Simulation summary

Calculations on the reaction Hf(MeCp)2Me(OMe) → Hf(MeCp)2(OMe)* + Me* (Hf(MeCp)2Me(OMe) = methoxo(methyl)bis(methylcyclopentadienyl)hafnium) at a full inhibitor layer of acetic acid (bound by AcOH → C2H3O2* + ½ H2; 7.4 per nm²) on bare W(110) (1.48 nm² cell) with r2SCAN+rVV10 (remark: not checked against measurements; from a constrained structure, not a true saddle) yield a ΔE‡ relative to the separated reactants of 6.66 eV, an activation energy Ea referenced to the adsorbed state of 7.31 eV and an increase in TS energy caused by the inhibitor, relative to the uninhibited surface, each at its best site of 9.75 eV.

Calculations on gaseous P2 (name: diphosphorus) with PBE0-D3(BJ)//ωB97X-D3(BJ) (remark: not checked against measurements) yield an IP_ad of 10.33 eV, a VEA of 0.58 eV, an adiabatic electron affinity of 0.75 eV and an anion vertical detachment energy of 0.82 eV.

With optB88-vdW//r2SCAN+rVV10, we obtain for the reaction GeCl4 → GeCl3* + Cl* on buckled-dimer p(2×2) phase of the clean (100) face of silicon (cell footprint 1.18 nm²) (remark: r2SCAN+rVV10 missed its lab check on barriers; a lower path may exist) a ΔE‡ relative to the separated reactants of -0.48 eV.

With RPBE on r2SCAN geometries, we obtain for Rh_Mo at the (112) CTB in cubic Mo [#229] (remark: not checked against measurements) a segregation energy at the site closest to the fault plane (negative = bound) of -0.476 eV and a ΔE_seg (most favorable site near the fault, negative = segregation favored) of -0.528 eV.

With PBE0-D3(BJ)//ωB97X-D3(BJ), we obtain for the gas-phase dissociative ionization e⁻ + Zr(OMe)4(OH2) → Zr(OMe)3(OH2)⁺ + OCH3 + 2 e⁻ (remark: not checked against measurements) a thermodynamic threshold energy at 0 K of 9.19 eV.

Calculations on Ru adatom (single) on Ru(0001), top layer Ru_3Sn in composition with transition-state theory on RPBE with PBEsol's prefactor (remark: not checked against measurements; functionals disagree on its spin; the added element's arrangement is assumed) yield a jump rate per path along the easiest diffusion direction at 25 °C of 0.011 s⁻¹, a jump rate per path along the easiest diffusion direction at 100 °C of 8.5 s⁻¹, a jump rate per path along the easiest diffusion direction at 250 °C of 17000 s⁻¹ and a jump rate per path along the easiest diffusion direction at 400 °C of 1.1e+06 s⁻¹.

Calculations on the reaction SiH2(g) + CH3* → CH2(SiH3)* (insertion in a surface bond) at a surface Si atom at a step's edge on otherwise hydrogen-terminated 4H-SiC(000-1) surface with steps one bilayer high (H on an adjacent Si, 2.62 nm² surface cell) with rev-vdW-DF2//r2SCAN+rVV10 (remark: not checked against measurements) yield an Ea (relative to the adsorbed state) of 0.90 eV and an energy barrier of the reverse step of 2.78 eV.

Calculations on wurtzite AlN with Sc on 25% of the cation sites, with the dopants filling adjacent basal planes in turn (stress-free, Al36Sc12N48 cell) with r²SCAN (remark: the same calculation in r2SCAN+rVV10 missed its lab check) yield a basal-plane high-frequency permittivity ε∞,11, 3 ∥ c of 4.90 and an electronic dielectric constant along [0001] of 4.86.